Simulation summary

dielectric-dependent PBE0 predicts that the amorphous Sc0.7B0.3O1.5–4H-SiC interface (remark: a learned potential made the glass) has a calculated insulator band gap of 6.71 eV.

dielectric-dependent PBE0 gives the amorphous Zr0.7Al0.3O1.59N0.18–GaN interface (remark: a learned potential made the glass) a calculated insulator band gap of 5.11 eV.